First-principles data

compound, symmetry, system, measured, method, calculated energy gap [eV]
PbBrI(100) surface, Pnma, 8.7-Å-thick slab, -, rMS-RPBEl, 2.91
SnSeTe, P21/m, -, -, HSEsol, 0.00
Nb3Se2, I4/mmm, -, -, HSE06+D3(BJ), 0.00
LaLuO3(11-20) surface, P3m1, 5.6-Å-thick slab, "bulk LaLuO3 (perovskite, Pnma): optical gap 5.6 eV", HSE06@PBE, 4.04
PbPo(001) surface, Fm-3m, 13.1-Å-thick slab, -, LAK, 0.98
Nb6CoRh, Pm-3, -, -, HSE06, 0.00
Co5Si(101) surface, P4/mmm, 7.4-Å-thick slab, -, HSE06, 0.00
Sc2Ni2Zn, -, "(010) film, about 8 Å thick (on the ordered crystal's own axes), with Co for the outermost Ni", -, PBEsol, 0.00